Computed values

Calculations on Ta_Hf in polar orthorhombic HfO2 [Pca21] (charge 0, spin 1/2, about C1 symmetry, nucleus: Hf with 7 O at 2.04 to 2.23 Å, 3.5 Å from the atom with the most spin) with DD-PBE0 on HSE06 geometries (remark: hardly checked against measurements for such a metal; the electron may be partly the host's own; the isotropic part lacks core polarization) yield a ¹⁷⁷Hf Fermi contact hyperfine interaction of 8.14 MHz and a dipolar ¹⁷⁷Hf hyperfine coupling constant T (A∥ = a_iso + 2T) of 0.27 MHz.